DFT results

Within r2SCAN, monoclinic Au₂InGa₄ (C2/m, No. 12) (remark: doubtful: it includes the strain energy of another functional's geometry) is found to have a formation energy from the elements of -0.04 eV/atom. rhombohedral NbTaCr₂C₄ (R3̄m, No. 166) was studied in PBEsol, where its formation energy from the elements equals -0.23 eV/atom. Within HSE06, trigonal HfNbSe₂Te₂ (P3m1, No. 156) (remark: doubtful: it includes the strain energy of another functional's geometry) is found to have a formation energy from the elements of -0.95 eV/atom. Within r²SCAN+D3(BJ), monoclinic TiV₃SSe₇ (Pm, No. 6) is found to have a formation energy from the elements of -0.94 eV/atom. rhombohedral Ba₂LiO₂F (R3̄m, No. 166) was studied in HSE06, where its formation energy from the elements equals -2.68 eV/atom. rhombohedral CuSbSn (R3̄m, No. 166) was studied in PET-OMat-S (machine-learned potential) (remark: doubtful: it relaxed to a cell whose proportions differ from the given one's by over 8%), where its formation energy from the elements equals 0.06 eV/atom. Within HSE06, tetragonal SrMgPd₂Zn (I4̄m2, No. 119) is found to have a formation energy from the elements of -0.66 eV/atom. rhombohedral Sc₃In₃SnSe₈ (R3̄m, No. 166) was studied in PBEsol, where its formation energy from the elements equals -1.00 eV/atom. CoCu3Pt4 (P4/mmm) was studied in N12 (remark: doubtful: it includes the strain energy of another functional's geometry), where its formation energy from the elements equals -0.13 eV/atom. rhombohedral Sc₄AgNi₂Cd (R3̄m, No. 166) was studied in r2SCAN, where its formation energy from the elements equals -0.32 eV/atom. Within r2SCAN, tetragonal K₂CdSiSe₄ (I4̄2m, No. 121) is found to have a formation energy from the elements of -0.89 eV/atom. Within r2SCAN, hexagonal BaPt₂Ge (P6₃/mmc, No. 194) is found to have a formation energy from the elements of -0.76 eV/atom. monoclinic In₂STe₂ (P2/m, No. 10) was studied in HSE06+D3(BJ) (remark: doubtful: it includes the strain energy of another functional's geometry), where its formation energy from the elements equals -0.43 eV/atom. orthorhombic W₂Ni₂AgAu (Imma, No. 74) was studied in MACE-MPA-0 (machine-learned potential), where its formation energy from the elements equals 0.07 eV/atom. Within PET-OMat-S (machine-learned potential), cubic Cs₂InCrCl₆ (Fm3̄m, No. 225) (remark: not the ground state) is found to have a formation energy from the elements of -1.64 eV/atom. monoclinic CaOF (C2/m, No. 12) was studied in PBEsol+D3(BJ)-ATM, where its formation energy from the elements equals -3.07 eV/atom.